Task: estimate the PET-OMat-S (machine-learned potential) result for a (110)-oriented Fe2MnNi3 surface (Pmmm, orthorhombic) (4.0 Å slab).
Answer: surface energy 1.98 J/m²

Task: estimate the DFT (LDA) result for MoS8TaW2 (P1, triclinic) (remark: doubtful: it includes the strain energy of another functional's geometry).
Answer: energy of mixing from W3MoS8 and Ta3MoS8 in the Cm structure -3.991 meV/atom